| Compound | Space group | System | Functional | Result |
|---|---|---|---|---|
| Co<sub>4</sub>NiCu<sub>2</sub> | R-3m | (11-20) facet, 3.7 Å thick film | DFT (r2SCAN) | DOS near E<sub>F</sub> (about ±0.2 eV) 0.715 states/eV per atom; spin polarisation of the electronic states near the Fermi level -60.54 %; largest local magnetic moment (spin contribution) 2.035 Bohr magnetons |
| La8PtAu2 | C2/m | (110) surface, 10.0 Å film | DFT-PBEsol | DOS near E<sub>F</sub> (about ±0.2 eV) 1.371 states/eV per atom |
| MnFe<sub>2</sub>PdNi<sub>2</sub> | - | thin film exposing the (110) face, approximately 7 Å thick, with Co on the outermost Mn sites | hybrid DFT (HSE06) | DOS near E<sub>F</sub> (about ±0.2 eV) 0.270 states/eV per atom; spin polarisation of the electronic states near the Fermi level -20.26 %; largest local magnetic moment (spin contribution) 3.981 Bohr magnetons |
| La<sub>3</sub>Ni<sub>4</sub>Si<sub>2</sub> | C2/m | (110) facet, 14.9 Å thick film | hybrid DFT (HSE06) | DOS near E<sub>F</sub> (about ±0.2 eV) 0.545 states/eV per atom |